* PtTeS/HfSSe bilayer: r2SCAN+rVV10 with HSE06 band edges (remark: this method failed a lab check: barrier for holes) valence band lineup (HfSSe measured from PtTeS) 0.245 eV
* tetragonal Nb₂₁S₈(110) covered by fcc Pd(111): r2SCAN+rVV10 work of separation per unit area 4.69 J m⁻², shortest distance across the interface 2.38 angstrom, work function difference (Pd minus Nb₂₁S₈) 1.69 eV
* cubic CsF(100) covered by rock-salt MgO(100): r2SCAN+rVV10 work of separation per unit area 0.457 J m⁻², shortest distance across the interface 2.24 angstrom, interface dipole potential step ΔV 2.56 eV
* ZrSSe on WSe2: r2SCAN+rVV10 with HSE06 band edges (remark: this method failed a lab check: barrier for holes) valence band lineup (WSe₂ measured from ZrSSe) 1.02 eV
* Pm-3m Na3OCl(110) on F-43m BeTe(110): r2SCAN+rVV10 with HSE06 band edges valence band lineup (Na₃OCl measured from BeTe) 0.670 eV, conduction band lineup (Na₃OCl measured from BeTe) 1.95 eV
* cubic IrP₃(100) covered by tetragonal AlInAs₂(001) [zincblende (100)]: r2SCAN+rVV10 work of separation per unit area 1.10 J m⁻², shortest distance across the interface 2.38 angstrom, interface dipole potential step ΔV -1.38 eV
* emplectite BiCuS₂(001) on top of cubic CsAu(100): r2SCAN+rVV10 with HSE06 band edges valence band lineup (BiCuS₂ measured from CsAu) -0.762 eV, conduction band lineup (BiCuS₂ measured from CsAu) -0.631 eV
* ZrN(001) with a Ni(001) overlayer: r2SCAN+rVV10 interface separation energy 3.28 J m⁻², min(W_sep, 2γ_metal) 3.28 J m⁻², contact angle 82.7 deg, separation between the metal and substrate slabs 2.17 angstrom
* HfV on amorphous HfO2: r2SCAN (remark: a learned potential made the glass) workfunction of the detached gate metal 3.63 eV, work of separation W_sep without relaxation 3.83 J m⁻²
* ZrSiO₄(101) with a Pb(111) overlayer: r2SCAN+rVV10 separation between the metal and substrate slabs 2.69 angstrom
* cubic PbS(110) covered by ferroelectric orthorhombic HfO₂(110): r2SCAN+rVV10 work of separation per unit area 0.943 J m⁻², shortest distance across the interface 2.34 angstrom, interface dipole potential step ΔV -0.307 eV
* Ni₂O₆SbSc [R3, rhombohedral]: r2SCAN calculated lowest direct bandgap 2.74 eV
* zinc-blende AlSb(110) on top of orthorhombic Ta₃N₅(001): r2SCAN+rVV10 with HSE06 band edges valence band lineup (AlSb measured from Ta₃N₅) 1.56 eV, conduction band lineup (AlSb measured from Ta₃N₅) 0.879 eV
* I41/amd Mg2NF(001) on Fm-3m SrSe(100): r2SCAN+rVV10 work of separation per unit area 0.553 J m⁻², shortest distance across the interface 2.44 angstrom, interface dipole potential step ΔV -0.316 eV
* trigonal CaMg₂N₂(10-11) covered by tetragonal NbPd₃(001): r2SCAN+rVV10 shortest distance across the interface 1.89 angstrom, interface dipole potential step ΔV 2.84 eV
* fcc Au(111) covered by orthorhombic CaAg(010): r2SCAN+rVV10 work of separation per unit area 2.22 J m⁻², shortest distance across the interface 2.76 angstrom, work function difference (CaAg minus Au) -2.40 eV
* Nb₂O₅(100) with a W(110) overlayer: r2SCAN+rVV10 (remark: this method failed a lab check: a work of adhesion's change between two substrates) interface separation energy 2.41 J m⁻², min(W_sep, 2γ_metal) 2.41 J m⁻², contact angle 113 deg
* rhombohedral Ca₂Pt₃O₈(0001) covered by hexagonal TiB₂(0001): r2SCAN+rVV10 shortest distance across the interface 2.04 angstrom
* cubic MgTe₂(100) covered by fcc Ni(100): r2SCAN+rVV10 shortest distance across the interface 2.37 angstrom, interface dipole potential step ΔV 0.638 eV
* P-3m1 Nd2O3(01-11) on P63/mmc WSe2(0001), fit 2: r2SCAN+rVV10 with HSE06 band edges (remark: 4f levels left out) valence band lineup (Nd₂O₃ measured from WSe₂) -1.38 eV, conduction band lineup (Nd₂O₃ measured from WSe₂) 2.47 eV
* Sb₂Te₂Se/MoO₃ bilayer: r2SCAN+rVV10 (remark: unreliable, as it has next to no gap) E_bind 15.9 meV Å⁻², separation between the two sheets 3.07 angstrom
* bcc W(110) covered by hexagonal TaB₂(0001): r2SCAN+rVV10 work of separation per unit area 5.90 J m⁻², shortest distance across the interface 2.62 angstrom, work function difference (TaB₂ minus W) -0.0753 eV
* MAX-phase Ti₂GaN(10-11)/tetragonal Cu₂CdSiTe₄(001) stack: r2SCAN+rVV10 with HSE06 band edges (remark: this method failed a lab check: a barrier's change between two metals on one substrate) electron Schottky barrier 0.551 eV, hole Schottky barrier 0.589 eV
* amorphous SiO2/HfO2 with an oxide layer of U: r2SCAN (remark: a learned potential made the glass) thickness increase 4.17 angstrom, energy per cation with respect to the bulk crystalline oxide 0.264 eV